Crystal	Case	Method	Remark	Zirconium 3d binding-energy shift relative to the mean line inside defect-free orthorhombic Hf₀.₅Zr₀.₅O₂ [eV]
amorphous SiO₂ with an orthorhombic Hf₀.₅Zr₀.₅O₂(100) overlayer	Zr atom (bonded to 6 O at 1.98 to 2.25 Å; 2.5 Å from the defect's centre; 6.5 Å into the orthorhombic Hf0.5Zr0.5O2 from the other interface) at an O vacancy (charge +2; 4.5 Å into the orthorhombic Hf0.5Zr0.5O2 from the interface) in a stack	HSE06 ΔSCF	atoms' shifts narrowly missed their lab check; one small model of the interface; the alloy is an ordered stand-in; includes a wider rearrangement of the stack	0.26